Calculated properties

HSE06 predicts that Ge on Si's site next to interstitial Si in diamond cubic Si in Fd-3m (charge -1, spin 1/2, about Cs symmetry, nucleus: Si with 4 Si at 2.35 to 2.37 Å, 5.24 Å from the atom with the most spin, mean of 2 alike) (remark: probably depends on the cell's size; sensitive to the k-mesh) has an atomic spin population (Voronoi partitioning) of 0.018 electrons, a s-projected spin magnetization within the atom's PAW sphere of 0.001 electrons, a p-projected spin magnetization within the atom's PAW sphere of 0.004 electrons and a N<sub>d</sub>↑ − N<sub>d</sub>↓ in the atom's PAW sphere of 0.001 electrons.
DD-PBE0 on HSE06 geometries gives a silicon antisite on the carbon site in 4H-carborundum (4H polytype, charge +1, spin 1/2, on the quasi-cubic site of C, about C1 symmetry, nucleus: Si with 3 C at 1.85 to 1.87 Å and 1 Si at 2.22 Å, 2.22 Å from the atom with the most spin) an atomic spin population (Voronoi partitioning) of 0.098 electrons.
HSE06 gives substitutional iron on the hafnium site in m-hafnium(IV) oxide (charge -2, spin 2, about C1 symmetry, nucleus: Hf with 7 O at 1.96 to 2.29 Å, 3.85 Å from the atom with the most spin) an atomic spin population (Voronoi partitioning) of 0.004 electrons and a N<sub>d</sub>↑ − N<sub>d</sub>↓ in the atom's PAW sphere of 0.005 electrons.